Computed values

NbSnS3Se (space group #156) / rev-vdW-DF2 / formation enthalpy -0.73 eV atom⁻¹